First-principles data

I1 In1 Te1 (P2_1/c) was studied in r2SCAN+rVV10, where its specific isochoric heat capacity cv at T = 298 K equals 0.198 J/g·K.